Computed values

a shorted capacitor of polar (Pca21) Hf0.5Zr0.5O2 (001) between W(110) electrodes, 8 cation planes thick, ordered alloy, bcc W strained to fit the film, abrupt single-domain model, polarization counted from cubic fluorite, with 1/2 H added for each outermost cation at its top interface, polarized toward the top interface | LDA on r²SCAN+rVV10 geometries (remark: the same calculation in HSE06 missed its lab check) | electron barrier Φe at the interface with negative bound polarization charge 1.31 eV | electron barrier height for polarization directed toward the interface 1.44 eV | hole SBH at the interface on the tail side of the polarization vector 2.69 eV | hole Schottky barrier height with polarization pointing toward the interface 2.56 eV